Simulation summary

Task: estimate the PW91 result for Pb3C2Ge (space group Cmc2_1).
Answer: calculated band gap Eg 0.00 eV

Q: What does DFT-LDA give for SrFe2PbO6 (space group P4/mmm)?
A: The average volume per atom is 10.7 Å^3/atom.

Task: estimate the DFT (PBE) result for ordered Sc0.25Al0.25Ga0.5N (space group Pm).
Answer: minimum optical phonon frequency ω_min at the Γ point (imaginary modes negative) 141.2 cm-1 and mean clamped-ion dielectric constant 5.896

Q: What does MACE-MPA-0 (machine-learned potential) give for Ba2TiSnO6 (space group P4/mmm) (constrained to the Sr2TiSnO6 lattice)?
A: The Voigt–Reuss–Hill shear modulus is 112.6 GPa, the VRH-averaged elastic modulus E is 284.5 GPa, the elastic constant C11 is 348.0 GPa, the elastic constant C12 is 122.1 GPa, the elastic constant C13 is 124.6 GPa and the elastic constant C33 is 363.8 GPa.

Task: estimate the DFT (r2SCAN) result for 2H-WTe2 (-4.5% biaxial strain in (0001), no Poisson relaxation).
Answer: calculated Eg^dir 1.012 eV

Q: What does PET-MAD-S 1.6 (machine-learned potential) give for KScO2 (space group R-3m) (-3% uniaxial deformation along [1-100]) (remark: without LO-TO splitting)?
A: The highest optical phonon frequency at Γ is 529 cm-1.

In experiments on Hf0.5Ti0.5O2 (orthorhombic, Pbcn), the optical gap is 3.42 eV (film, annealed, indirect allowed transition, XPS Hf:Ti 0.38:0.62, optical absorption).
Q: What does hybrid DFT (HSE06) give for ordered Hf0.5Ti0.5O2 (space group P-4m2) (under 6 GPa)?
A: The calculated band gap Eg is 3.92 eV.

Q: What does DFT (PBE) give for In2AlAs3 (space group P3m1) (on the lattice of In2AlSb3)?
A: The minimum optical phonon frequency ω_min at the Γ point (imaginary modes negative) is 28.83 cm-1.